Calculated properties

## fluorinated α-Al2O3(0001), with 15.3 bridging F per nm², recoil ejection of O from the surface, kick 25° from the outward normal at a random open azimuth to the O atom, which has 4 O-Al bonds to the surface and lies 2.07 Å below the highest atom, 1.37 nm² cell at 0 K
DFT (r2SCAN) results
mean length of its O-Al bonds to the surface before the kick: 1.91 Å
atoms-in-molecules (AIM) charge on the kicked O before the impulse: -1.66 e
average net atomic charge (Bader) per Al atom bonded to it before the recoil is applied: 2.52 e